{"compound": "alpha-quartz O2Si", "system": "complex of C incorporated on the Si sublattice and F incorporated on the O sublattice (CSi–FO), charge -1, atom: C with 3 O at 1.41 to 1.46 Å and 1 Si at 2.15 Å, part of the defect", "method": "HSE06 ΔSCF on r2SCAN geometries", "remark": "such values missed their lab check", "C 1s XPS chemical shift vs. C on the Si site (q = 0) [eV]": -3.99}